- LaHg2 (space group P6/mmm, hexagonal), -1% biaxial strain in the (0001) plane: r2SCAN+SOC theoretical electronic band gap 0.00 eV
- PbCdI4 (space group P4/mmm, tetragonal): PBE cell volume per atom 39.7 Å³ per atom
- aluminum antimonide, on the lattice of GaSb: MACE-MPA-0+D3(BJ) (machine-learned potential) longitudinal sound speed in the polycrystalline material 4.784 km/s, shear sound speed (polycrystalline) 2.434 km/s, Debye temperature from elastic constants 265.2 K; vs experiment: unstrained AlSb (F-43m): longitudinal speed of sound 4.85 km/s (298 K), transverse speed of sound 2.84 km/s, Debye temperature 292 K (referred to 0 K)
- ZrPtS4 (space group P2/m, monoclinic): GW (G0W0 from LDA) (remark: doubtful: the step to a band edge, which was taken from another method's bands, may not hold here) theoretical direct gap Eg,dir 1.242 eV
- Ga2AlP2As (space group P3m1, trigonal), -1.2% biaxial strain in the (0001) plane: PBE lattice parameter a 3.900 Å, cell parameter along the c axis 19.45 Å, density 3.932 g/cm³, mean nearest-neighbour distance 2.391 Å, shortest bond length from Al to its first coordination sphere 2.385 Å, first-shell Al bond distance (max.) 2.473 Å
- rock-salt scandium mononitride: LAK theoretical direct gap Eg,dir 1.541 eV; vs experiment: smallest direct gap 2.1 eV (rock-salt)
- CrPdOSe (space group Pm, monoclinic), +1.6% uniaxial strain along [001], other dimensions held: WC electronic density of states near the Fermi level (within about 0.4 eV) 0.605 states/eV per atom, maximum local spin moment 2.451 μ_B
- TiNbMo2 (space group C2/m, monoclinic), +1.5% shear strain between [001] and [010]: PBE theoretical electronic band gap 0.00 eV
- ordered Hf0.25Ti0.75Si (space group Pmn21, orthorhombic), -0.5% biaxial strain in the (001) plane: PW91 E_strained − E_unstrained 0.791 meV per atom, average in-plane stress (tensile positive) -1.577 GPa
- Re3Co3Pt2 (space group P-6m2, hexagonal): PET-OMat-S (machine-learned potential) cell volume per atom 13.6 Å³ per atom
- Pb2TiSnO6 (space group P4mm, tetragonal), +0.5% uniaxial strain along [001]: PBEsol cell volume per atom 13.1 Å³ per atom
- SnBiSbTe4, two-dimensional crystal, +2% uniaxial strain in its plane, at right angles to a shortest lattice vector: PET-OMat-S (machine-learned potential) E_strained − E_unstrained 1.692 meV per atom, uniaxial stress (tension positive) 1.102 N/m
- MgSi2 (space group R-3m, rhombohedral), -0.8% uniaxial strain along [0001]: PBE electronic density of states near the Fermi level (within about 0.2 eV) 0.265 states/eV per atom, Fermi-surface average of vF 7.982 10⁵ m/s
- Pd5TlAs (space group P4/mmm), -2% uniaxial strain along [100]: PET-OMat-S (machine-learned potential) cell volume per atom 16.9 Å³ per atom
- chalcopyrite CuInSe2 (space group I-42d), +4.5% uniaxial strain along [110]: PBE E_strained − E_unstrained 8.811 meV per atom, uniaxial stress (tension positive) 2.538 GPa
- CuPt-ordered GaAlAs2 (space group R3m), -3% uniaxial strain along [0001]: GFN1-xTB (tight binding) (remark: without LO-TO splitting) highest phonon wavenumber at q = 0 (without LO–TO splitting) 338 1/cm